We ran SevenNet-l3i5 (machine-learned potential) on rhombohedral KYIn2I6 (space group #146) and found that its ΔHf is -1.2 eV per atom.

We ran r²SCAN+SOC on tetragonal LuNiGa5 (space group #123) and found that its near-Fermi-level density of states (DOS, window half-width ≈ 0.2 eV) is 0.349 states/eV per atom.

When YIn2AlP4 (space group I4/mmm) is calculated with GGA-PBEsol, the ΔHf is -0.4 eV per atom.

We ran GGA-PBEsol on cubic ScPtAgAl (space group #216) and found that its minimum optical phonon frequency ω_min at the Γ point (imaginary modes negative) is 77.56 1/cm.